## 4H-SiC(0001), with one OH on each top Si atom, recoil ejection of OH from the surface, kick along the outward normal to the group OH as a whole, which has 1 O-Si bond to the surface and whose O lies 0.41 Å below the highest atom, 0.98 nm² cell at 0 K, one trajectory after a recoil of 6.957 eV
r2SCAN molecular dynamics results
force pulling the OH back (at 6.34 fs): 4.22 eV/Å
force pulling the OH back (at 13.87 fs): 3.04 eV/Å
force pulling the OH back (at 22.73 fs): 1.73 eV/Å
force pulling the OH back (at 33.23 fs): 0.98 eV/Å
force pulling the OH back (at 46.73 fs): 0.49 eV/Å
force pulling the OH back (at 61.73 fs): 0.28 eV/Å